DFT results

At the Boltzmann equation in r2SCAN level, YNbN₂ (P6₃/mmc, no. 194) (temperature: 300) (remark: without scattering by electrons) shows a BTE-calculated mean phonon thermal conductivity κph at room temperature using the r²SCAN functional of 80.84 W m⁻¹ K⁻¹, a lattice contribution to the thermal conductivity along the least conducting axis at room temperature, calculated by solving the BTE with the r²SCAN functional of 57.17 W m⁻¹ K⁻¹ and a κL anisotropy (max/min) at room temperature from the r²SCAN phonon BTE of 1.62. According to Boltzmann equation in r2SCAN, KMg₃GeAs (P4/nmm, no. 129) (temperature: 300) has a BTE-calculated mean phonon thermal conductivity κph at room temperature using the r²SCAN functional of 4.57 W m⁻¹ K⁻¹, a κ_lat along the lowest-conductivity axis (T = 300 K, r²SCAN) of 1.52 W m⁻¹ K⁻¹, a lattice thermal conductivity anisotropy κ_max/κ_min at room temperature (r2SCAN) of 4, a mode-averaged phonon linewidth normalized by frequency at room temperature with the r2SCAN meta-GGA of 1.3 % and a fraction of the phonon thermal conductivity carried by interband tunneling at room temperature (r2SCAN BTE) of 4.54 %. According to Boltzmann equation in r2SCAN, TlLa₂TaMo₂O₁₂ (P1̄, no. 2) (temperature: 300) has a BTE-calculated mean phonon thermal conductivity κph at room temperature using the r²SCAN functional of 0.79 W m⁻¹ K⁻¹, a lattice contribution to the thermal conductivity along the least conducting axis at room temperature, calculated by solving the BTE with the r²SCAN functional of 0.54 W m⁻¹ K⁻¹, a κL anisotropy (max/min) at room temperature from the r²SCAN phonon BTE of 1.86, a mode-averaged phonon linewidth normalized by frequency at room temperature with the r2SCAN meta-GGA of 5.9 % and a fraction of the phonon thermal conductivity carried by interband tunneling at room temperature (r2SCAN BTE) of 59.76 %. According to Boltzmann equation in r2SCAN, RaMnO3 (P63/mmc) (temperature: 300) (remark: without scattering by spins) has a BTE-calculated mean phonon thermal conductivity κph at room temperature using the r²SCAN functional of 17.80 W m⁻¹ K⁻¹, a κ_lat along the lowest-conductivity axis (T = 300 K, r²SCAN) of 3.39 W m⁻¹ K⁻¹ and a lattice thermal conductivity anisotropy κ_max/κ_min at room temperature (r2SCAN) of 13.8. At the Boltzmann equation in r2SCAN level, ZnAl3ON3 (P3m1) (temperature: 300, grain: 20) shows a BTE-calculated mean phonon thermal conductivity κph at room temperature using the r²SCAN functional of 66.50 W m⁻¹ K⁻¹, an average phonon linewidth-to-frequency ratio at room temperature from the Boltzmann transport equation with r2SCAN of 0.50 %, a fraction of the phonon thermal conductivity carried by interband tunneling at room temperature (r2SCAN BTE) of 0.00 % and a κL (r2SCAN, T = 300 K, grain size 20 nm) of 14.3 W m⁻¹ K⁻¹. According to Boltzmann equation in r2SCAN+rVV10, barium orthotellurate (I4₁/a, no. 88) (temperature: 300) has a BTE-calculated mean phonon thermal conductivity κph at room temperature using the r²SCAN functional of 0.94 W m⁻¹ K⁻¹, a lattice contribution to the thermal conductivity along the least conducting axis at room temperature, calculated by solving the BTE with the r²SCAN functional of 0.82 W m⁻¹ K⁻¹, a κL anisotropy (max/min) at room temperature from the r²SCAN phonon BTE of 1.22, an average frequency-normalised phonon broadening at room temperature from r2SCAN including dispersion interactions of 3.3 % and a relative coherence contribution to the lattice thermal conductivity at room temperature (dispersion-corrected r2SCAN) of 44 %. At the Boltzmann equation in r2SCAN+rVV10 level, ordered MoTe₁.₅Se₀.₅ (P6₃/mmc, no. 194) (temperature: 300) shows a BTE-calculated mean phonon thermal conductivity κph at room temperature using the r²SCAN functional of 15.51 W m⁻¹ K⁻¹, a lattice contribution to the thermal conductivity along the least conducting axis at room temperature, calculated by solving the BTE with the r²SCAN functional of 2.08 W m⁻¹ K⁻¹, a κL anisotropy (max/min) at room temperature from the r²SCAN phonon BTE of 10.70, an average phonon linewidth-to-frequency ratio at room temperature from the Boltzmann transport equation with r2SCAN of 0.40 % and a fraction of the phonon thermal conductivity carried by interband tunneling at room temperature (r2SCAN BTE) of 0.90 %. According to Boltzmann equation in r2SCAN, In2S3 (Fddd) (temperature: 300) has a BTE-calculated mean phonon thermal conductivity κph at room temperature using the r²SCAN functional of 1.18 W m⁻¹ K⁻¹, a lattice contribution to the thermal conductivity along the least conducting axis at room temperature, calculated by solving the BTE with the r²SCAN functional of 0.96 W m⁻¹ K⁻¹, a κL anisotropy (max/min) at room temperature from the r²SCAN phonon BTE of 1.49, an average phonon linewidth-to-frequency ratio at room temperature from the Boltzmann transport equation with r2SCAN of 5.62 % and a fraction of the phonon thermal conductivity carried by interband tunneling at room temperature (r2SCAN BTE) of 28.31 %. According to Boltzmann equation in r2SCAN, Ag₂MgGeTe₄ (I4̄2m, no. 121) (temperature: 300) has a BTE-calculated mean phonon thermal conductivity κph at room temperature using the r²SCAN functional of 1.11 W m⁻¹ K⁻¹, a lattice contribution to the thermal conductivity along the least conducting axis at room temperature, calculated by solving the BTE with the r²SCAN functional of 0.88 W m⁻¹ K⁻¹, a κL anisotropy (max/min) at room temperature from the r²SCAN phonon BTE of 1.40, an average phonon linewidth-to-frequency ratio at room temperature from the Boltzmann transport equation with r2SCAN of 4.29 % and a fraction of the phonon thermal conductivity carried by interband tunneling at room temperature (r2SCAN BTE) of 8.68 %. According to Boltzmann equation in r2SCAN, ZnGa₂SiN₄ (Pmn2₁, no. 31) (temperature: 300) has a BTE-calculated mean phonon thermal conductivity κph at room temperature using the r²SCAN functional of 71.15 W m⁻¹ K⁻¹, a κ_lat along the lowest-conductivity axis (T = 300 K, r²SCAN) of 67.0 W m⁻¹ K⁻¹, a κL anisotropy (max/min) at room temperature from the r²SCAN phonon BTE of 1.11, an average phonon linewidth-to-frequency ratio at room temperature from the Boltzmann transport equation with r2SCAN of 0.52 % and a fraction of the phonon thermal conductivity carried by interband tunneling at room temperature (r2SCAN BTE) of 0.23 %. At the Boltzmann equation in r2SCAN+rVV10 level, CuBeAuSiTe4 (I-4) (temperature: 300) shows a BTE-calculated mean phonon thermal conductivity κph at room temperature using the r²SCAN functional of 1.76 W m⁻¹ K⁻¹, a lattice contribution to the thermal conductivity along the least conducting axis at room temperature, calculated by solving the BTE with the r²SCAN functional of 1.43 W m⁻¹ K⁻¹, a κL anisotropy (max/min) at room temperature from the r²SCAN phonon BTE of 1.34, an average phonon linewidth-to-frequency ratio at room temperature from the Boltzmann transport equation with r2SCAN of 2.42 % and a fraction of the phonon thermal conductivity carried by interband tunneling at room temperature (r2SCAN BTE) of 4.27 %. According to Boltzmann equation in r2SCAN, tetrarooseveltite (bismuth arsenate) (temperature: 300) has a BTE-calculated mean phonon thermal conductivity κph at room temperature using the r²SCAN functional of 2.60 W m⁻¹ K⁻¹, a lattice contribution to the thermal conductivity along the least conducting axis at room temperature, calculated by solving the BTE with the r²SCAN functional of 2.00 W m⁻¹ K⁻¹, a κL anisotropy (max/min) at room temperature from the r²SCAN phonon BTE of 1.45, an average phonon linewidth-to-frequency ratio at room temperature from the Boltzmann transport equation with r2SCAN of 2.59 % and a fraction of the phonon thermal conductivity carried by interband tunneling at room temperature (r2SCAN BTE) of 12.60 %.